First-principles data

At the r2SCAN level, an interstitial He atom in Mo8Ga41 (R-3, No. 148) shows a binding energy of an extra helium atom to the host lattice of -1.11 eV, a volume change on inserting one He atom of 7.6 Å3 and a change in total cell magnetisation on addition of one helium atom of 0.00 Bohr magnetons.